Simulation summary

1. Rb$_2$TaF$_7$ (Pmmn): DFT (r2SCAN) theoretical density 4.42 g/cm3, signed distance to the hull of all other phases (positive above) -36 meV per atom, cohesive energy of the solid 5.02 eV per atom
2. CuTeCl$_6$ (C2): DFT (r2SCAN) theoretical density 2.99 g/cm3, signed distance to the hull of all other phases (positive above) 45 meV per atom, cohesive energy of the solid 2.44 eV per atom
3. TiNbS$_2$ (Pmm2), non-spin-polarized: DFT (r2SCAN) theoretical density 5.59 g/cm3, cohesive energy of the solid 5.63 eV per atom, N(E$_F$) 0.56 per eV per atom
4. RhSn$_4$ (P3$_1$21): DFT (r2SCAN) theoretical density 8.23 g/cm3, signed distance to the hull of all other phases (positive above) 25 meV per atom, cohesive energy of the solid 3.92 eV per atom, N(E$_F$) 0.35 per eV per atom
5. Tl2Cd3Te4 (P42/nnm): r2SCAN+rVV10 theoretical density 7.02 g/cm3, signed distance to the hull of all other phases (positive above) 71 meV per atom, cohesive energy of the solid 2.46 eV per atom
6. Be3B14 (R3m): DFT (r2SCAN) theoretical density 2.46 g/cm3, signed distance to the hull of all other phases (positive above) 89 meV per atom, cohesive energy of the solid 5.77 eV per atom, N(E$_F$) 0.14 per eV per atom
7. CsCuCdSe$_2$ (Cccm): r2SCAN+rVV10 theoretical density 5.83 g/cm3, cohesive energy of the solid 3.14 eV per atom
8. VWO$_4$ (Cmmm): r2SCAN+U theoretical density 7.57 g/cm3
9. CaYReH6 (F-43m): DFT (r2SCAN) theoretical density 5.80 g/cm3, signed distance to the hull of all other phases (positive above) -84 meV per atom, cohesive energy of the solid 3.73 eV per atom
10. rubidium hydroxide (Amm2): r2SCAN+rVV10 theoretical density 3.62 g/cm3, signed distance to the hull of all other phases (positive above) 34 meV per atom, cohesive energy of the solid 3.43 eV per atom; vs experiment: RbOH (P21/m): density = 3.2 g/cm³ (298 K)
11. Mg$_2$HfTiO$_6$ (R3): DFT (PBE) theoretical density 5.53 g/cm3, signed distance to the hull of all other phases (positive above) 26 meV per atom, cohesive energy of the solid 6.37 eV per atom
12. monoclinic tantalum ditelluride (C2/m): r2SCAN+rVV10 theoretical density 9.04 g/cm3, signed distance to the hull of all other phases (positive above) -41 meV per atom, cohesive energy of the solid 4.88 eV per atom, N(E$_F$) 0.34 per eV per atom; vs experiment: density = 9.4 g/cm³ (monoclinic, 298 K)
13. RhAcN (P4/mmm): DFT (r2SCAN) theoretical density 9.74 g/cm3, signed distance to the hull of all other phases (positive above) 12 meV per atom, cohesive energy of the solid 5.50 eV per atom, N(E$_F$) 0.42 per eV per atom
14. ZrNb$_3$B$_5$ (Cmcm): DFT (PBE) theoretical density 7.07 g/cm3, signed distance to the hull of all other phases (positive above) 17 meV per atom, cohesive energy of the solid 7.35 eV per atom, N(E$_F$) 0.19 per eV per atom
15. CeIr2Ge2 (P4/nmm): DFT (PBE) theoretical density 12.06 g/cm3, signed distance to the hull of all other phases (positive above) -42 meV per atom, cohesive energy of the solid 6.06 eV per atom, N(E$_F$) 0.78 per eV per atom
16. LuNiGaGe (Cmcm), non-spin-polarized: DFT (r2SCAN) theoretical density 9.17 g/cm3, cohesive energy of the solid 4.58 eV per atom, N(E$_F$) 0.44 per eV per atom
17. Ce$_3$In (Pm$\bar{3}$m): DFT (r2SCAN) theoretical density 7.57 g/cm3, signed distance to the hull of all other phases (positive above) -37 meV per atom, cohesive energy of the solid 3.92 eV per atom, N(E$_F$) 1.91 per eV per atom
18. CsCdBr3 (P63/mmc): DFT (PBE) theoretical density 4.31 g/cm3, signed distance to the hull of all other phases (positive above) -2 meV per atom, cohesive energy of the solid 2.41 eV per atom; vs experiment: density = 4.77 g/cm³ (hexagonal)
19. LiSiON (Iba2): DFT (r2SCAN) theoretical density 2.67 g/cm3, signed distance to the hull of all other phases (positive above) 17 meV per atom, cohesive energy of the solid 5.50 eV per atom
20. Li$_4$Ag$_2$F$_{11}$ (P$\bar{1}$): DFT (r2SCAN) theoretical density 3.72 g/cm3, signed distance to the hull of all other phases (positive above) 77 meV per atom, cohesive energy of the solid 3.29 eV per atom
21. Ra2TiO3(TeO3) (R3m): DFT (r2SCAN) theoretical density 7.53 g/cm3, signed distance to the hull of all other phases (positive above) 77 meV per atom, cohesive energy of the solid 5.28 eV per atom
22. K2CoMnS4 (P2/c): DFT (r2SCAN) theoretical density 2.72 g/cm3, signed distance to the hull of all other phases (positive above) 15 meV per atom, cohesive energy of the solid 3.69 eV per atom
23. U3Pt3Sn4 (I-43d): DFT (PBE) theoretical density 12.74 g/cm3, signed distance to the hull of all other phases (positive above) 20 meV per atom, cohesive energy of the solid 5.28 eV per atom, N(E$_F$) 1.65 per eV per atom
24. Li$_5$Ni$_8$Al$_5$O$_{18}$ (Cm): r2SCAN+U theoretical density 4.95 g/cm3, signed distance to the hull of all other phases (positive above) 44 meV per atom
25. Fe$_{15}$MoO$_{24}$ (P$\bar{3}$m1): r2SCAN+U theoretical density 5.01 g/cm3, signed distance to the hull of all other phases (positive above) 56 meV per atom
26. Cs$_2$CoFeS$_4$ (Imm2): r2SCAN+rVV10 theoretical density 3.78 g/cm3, cohesive energy of the solid 3.95 eV per atom, N(E$_F$) 0.505 per eV per atom
27. tin tetrahydride (I4$_1$/a): rev-vdW-DF2 theoretical density 2.40 g/cm3, signed distance to the hull of all other phases (positive above) 282 meV per atom
28. Zr2Si (I4/mcm): DFT (PBE) theoretical density 6.00 g/cm3, signed distance to the hull of all other phases (positive above) -37 meV per atom, cohesive energy of the solid 6.44 eV per atom, N(E$_F$) 0.52 per eV per atom; vs experiment: density = 6.04 g/cm³ (Al2Cu type)
29. Ca$_2$Os$_2$O$_7$ (Imm2): DFT (r2SCAN) theoretical density 7.03 g/cm3, signed distance to the hull of all other phases (positive above) -34 meV per atom, cohesive energy of the solid 5.68 eV per atom
30. MgSO$_3$·5H$_2$O (P1): r2SCAN+rVV10 theoretical density 1.95 g/cm3, signed distance to the hull of all other phases (positive above) 40 meV per atom, cohesive energy of the solid 3.86 eV per atom
31. BaIn$_2$ (Imma): DFT (PBEsol) theoretical density 6.52 g/cm3, N(E$_F$) 0.21 per eV per atom
32. Ca2Mg17 (R-3m): DFT (r2SCAN) theoretical density 1.73 g/cm3, signed distance to the hull of all other phases (positive above) 14 meV per atom, cohesive energy of the solid 1.78 eV per atom, N(E$_F$) 0.44 per eV per atom